First-principles data

Within hybrid DFT (HSE06), the (11-20) surface of MgCd2Sn2Se5 in R3m (8.1 Å film) (remark: doubtful: it includes the strain energy of another functional's geometry) is found to have a surface energy of 0.23 J/m2. The (100) surface of RbPO3 in P21/c (11.9 Å film) was studied in DFT (r2SCAN), where its theoretical smallest direct gap equals 5.777 eV. Within hybrid DFT (HSE06), GaAgMg2S4 in I-42m is found to have an energy of formation of -1.10 eV/atom. Within TPSS, a neutral Pt vacancy in Ir3PtAl4 in P4/mmm (32-atom cell, from the pure elements) (remark: doubtful: it includes the strain energy of another functional's geometry) is found to have a defect formation energy of 1.84 eV. Within MS-PBEl, the (110) surface of LaPdSi in I41md (12.0 Å film) (remark: doubtful: it includes the strain energy of another functional's geometry) is found to have a surface energy of 1.06 J/m2. Sn2Au3Pd2 in C2/m was studied in DFT (PBEsol), where its shortest distance between two atoms equals 2.695 Å. Within BLYP, the (110) facet of AlNiRuNb in F-43m (d_slab = 4.3 Å) (remark: doubtful: it includes the strain energy of another functional's geometry) is found to have a surface energy of 1.46 J/m2. Within DFT (r2SCAN), a (110) film of Au2Nb3 (~10 Å thick, outermost Nb replaced by Ti) is found to have a density of states within about 0.2 eV of the Fermi level of 0.793 states/eV per atom, a spin polarisation near the Fermi level of 0.41 % and a largest spin moment on one atom of 1.401 μB.